bixbyite In2O3 in Ia-3, Mg on In's site, charge 0, spin 1/2, on the In site with 6 O at a mean 2.19 Å, about C2 symmetry
functional: HSE
remark: a lower, rearranged state exists
total spin population on the In atoms: -0.02 electrons
total spin population on the Mg atoms: -0.01 electrons
total spin population on the O atoms: 1.03 electrons